When Au at a substitutional site neighboring C at a substitutional site (Au_Si–C_Si) in diamond cubic Si (charge -1, spin 1, about C3v symmetry, nucleus: Si with 4 Si at 2.36 Å, 6.22 Å from the atom with the most spin, mean of 3 alike) is calculated with DD-PBE0 on HSE06 geometries (remark: the isotropic part lacks core polarization), the isotropic ²⁹Si hyperfine coupling a is -6.45 MHz and the axial ²⁹Si hyperfine coupling b (A∥ = a + 2b) is -1.26 MHz.